Computed values

We ran DFT (r2SCAN) on C15 LaNi2 and found that its volumetric mass density is 8.71 g/cc, its energy relative to competing phases is 25 meV per atom, its cohesion energy is 4.66 eV per atom and its D(E_F) is 0.50 per eV per atom.

When NaVO3 (space group R3c) is calculated with r2SCAN, static, by perturbation theory, the static Kurtz–Perry coefficient d_KP is 22.87 pm/V and the static second-harmonic d coefficient for like polarizations in the most favorable direction is 29.07 pm/V.

When Na2CuP (space group Cmcm) is calculated with DFT (r2SCAN), the electron band mass is 0.28 m0.

We ran an independent-particle absorption spectrum (r2SCAN+rVV10, shifted to HSE06's gap) on 3R-copper gallium oxide and found that its optical anisotropy Δn (589 nm) is 0.284, its n(589 nm) is 2.22 and its calculated energy of the absorption threshold above the fundamental gap is 1.93 eV.

When S2SeSn3 (space group P21/c, #14) is calculated with DFT (r2SCAN), the static dielectric constant is 23.9.

When Cl2HZr2 (space group C2/m, #12) is calculated with DFT (r2SCAN), the degree of current spin polarization (negative when minority-spin dominated) is 0.0 %, the ħω_p (minimum over directions) is 0.49 eV, the largest principal component of the r2SCAN plasma frequency tensor is 4.30 eV, the resistivity–mean free path product is 26.4 10⁻¹⁶ Ω m², the resistivity × electron MFP, best axis is 14.0 10⁻¹⁶ Ω m² and the resistivity–mean free path product along the least favorable axis is 666.8 10⁻¹⁶ Ω m².

We ran DFT (r2SCAN) on O6ScSr2V (space group C2/m, #12) and found that its calculated band-gap energy is 1.70 eV.

Experimentally, Cu2HgGeS4 (high-temperature orthorhombic, Pmn21) has a band gap of 1.6 eV. When stannite Cu2HgGeS4 (space group I-42m) is calculated with hybrid DFT (HSE06), the calculated band-gap energy is 1.09 eV.